First-principles data

Ti2SiGeO8 [I-4m2], on the lattice of Hf2SiGeO8 | r2SCAN-L | computed band gap E_g 2.28 eV